Calculated properties

1. N on O's site with added F near the interface of amorphous SiO2 on amorphous InGaZnO4, 6.5 Å into the amorphous InGaZnO4 from interface 1: HISS (remark: one site in one model; its depth differs with its charge; not checked against measurements) energy required to remove the F atom to a free neutral atom at fixed defect charge -1 2.83 eV, fluorine binding energy (positive when bound, relative to the free atom) for E_F at the bottom of the conduction band of amorphous InGaZnO4 4.13 eV